Neutral interstitial Al in AlAg7 in No. 225 (32-atom simulation cell) was studied in DFT (r2SCAN), where its maximum host-atom displacement equals 1.200 Å. Within DFT (LDA), a (110)-oriented InZnScY surface in No. 216 (d_slab = 7.5 Å) is found to have a work function of 4.00 eV.